First-principles data

NaCuNb2S4 (space group P3m1)
functional: HSE06
theoretical E_g (direct): 0.88 eV

F6 Mn5 (space group P-31m, No. 162)
functional: r2SCAN+U
theoretical E_g (direct): 0.37 eV

Co1 Cs1 K1 O3 (space group P2_1/m, No. 11)
functional: HSE06
theoretical E_g (direct): 3.10 eV
volumetric mass density: 3.79 g/cm3

niobium(V) bromide (NbBr5) (space group C2/m, No. 12)
functional: HSE06
theoretical E_g (direct): 2.51 eV